Calculated properties

| formula | space group | theory | result | lab value |
|---|---|---|---|---|
| body-centered tetragonal zinc oxide | - | HSE06 hybrid DFT | calculated minimum direct band gap 2.53 eV; calculated Eg (with SOC) 2.52 eV | ZnO (P63mc): band gap = 3.4 eV (298 K); ZnO (phase not stated): band gap = 3.37 eV (direct, bulk, approximate) |
| Ag7Se3S | Cm | r2SCAN meta-GGA | shortest Ag–S bond length 2.49 Å; shortest Ag–Se bond length 2.59 Å | - |
| YRhTe | F-43m | r2SCAN meta-GGA | valence-band separation Ev1 − Ev2 0.00 eV | - |
| Sr2NiGa3Ge4 | P-4m2 | r2SCAN meta-GGA | E_form -0.35 eV atom⁻¹ | - |
| ZrTi2Ru3 | P4/mmm | r2SCAN meta-GGA | ωp 4.51 eV; square root of the mean-square Fermi velocity 7.11 ×10⁵ m/s; electrical resistivity times electron MFP 17.5 ×10⁻¹⁶ Ω m²; minimum unscreened plasma frequency 4.40 eV; Drude plasma energy (maximum over directions) 4.56 eV; resistivity scaling figure of merit ρλ for the best axis 17.5 ×10⁻¹⁶ Ω m² | - |
| Cs2RbSn2F7 | C2/m | r2SCAN meta-GGA | effective mass of electrons at an angle of 6° to [10−1] 0.72 m_e; electron effective mass along b 0.83 m_e; electron effective mass at 22° from the normal to the bc plane 0.91 m_e | - |
| RbIn2Sn2Cl7 | Imm2 | r²SCAN+rVV10 | electron DOS mass mde 4.4 m_e; conduction-band effective DOS at room temperature 2.3e+20 per cm³; E_CB2 − E_CB1 0.00 eV; hole effective mass 0.66 m_e; mh* (DOS) 1.8 m_e; NV (300 K) 5.9e+19 per cm³ | - |
| ScHfFeCu | P4mm | r2SCAN meta-GGA | average Bader volume per Sc atom 11.4 Å3; average Bader volume per Hf atom 14.8 Å3; average Bader volume per Fe atom 19.3 Å3; average Bader volume per Cu atom 20.0 Å3 | - |